At the r2SCAN+rVV10 level, monoclinic TcHg2F5 (C2/m) shows a net moment of 0.40 μB/atom.
At the r2SCAN meta-GGA level, FeNb4S8 (P63/mmc) shows a net moment of 0.00 μB/atom.
According to r2SCAN meta-GGA, orthorhombic Pt6IrNi5 (Immm) has a net moment of 0.60 μB/atom.
At the r2SCAN+rVV10 level, triclinic (C6H4S4)(C6O2I4) (P-1) shows a net moment of 0.00 μB/atom.